Simulation summary

[PBEsol on HSE06 geometries] alpha-Al2O3 (R-3c), Cu-N pair (Cu_i–N_O), charge +3, spin 3/2, about C1 symmetry, nucleus: O with 4 Al at 1.90 to 2.09 Å and 1 Cu at 1.98 Å, 3.9 Å from the atom with the most spin: ¹⁷O isotropic hyperfine coupling constant = -7.03 MHz, uniaxial hyperfine constant b of the oxygen-17 nucleus (A∥ = a + 2b) = -4.99 MHz, nuclear quadrupole coupling constant of ¹⁷O = 2.22 MHz, N↑ − N↓ in the atom's Voronoi cell = 0.081 electrons
[r2SCAN+rVV10] GaN(0001) with a mixed termination of 75% Ga–NH2 and 25% Ga–NH3, after Cl replaces 2.9 × 10¹⁴ NH2 per cm², 1.05 nm² cell (remark: the polar slab has an unscreened field): vacuum level shift relative to the unmodified surface, referenced to the electrostatic potential deep in the slab = 0.72 eV
[r2SCAN] V_O near the SiO2/4H-SiC interface, polar (0001) and (000-1) faces, 3.1 Å into the amorphous SiO2 from interface 1, the Si face, (0001), of 4H-SiC against SiO2, total charge 0, reaction: Si-Si + HF → Si-F + H-Si (remark: one path at one site in one model; not checked against measurements): forward reaction barrier = 0.57 eV, reverse reaction barrier = 2.45 eV, energy difference between final and initial states, E_f − Ei = -1.89 eV
[r2SCAN] amorphous phase of In-Ga-Zn-O with 10:1:1 cation stoichiometry, O atom (bonded to 3 In; 3.26 Å from the defect) at an O vacancy holding one H (charge +1; as H on metal; the missing O was bonded to 1 In, 1 Ga and 1 Zn; nearest metals Ga at 1.8 Å, Zn at 2.0 Å, In at 2.2 Å, In at 3.3 Å and In at 3.7 Å) (remark: such values missed their lab check; a learned potential made the glass; the structure isn't a minimum in HSE06): ¹⁷O quadrupole coupling C_Q (eQV_zz/h) = 2.37 MHz, quadrupolar asymmetry parameter ηQ = 0.81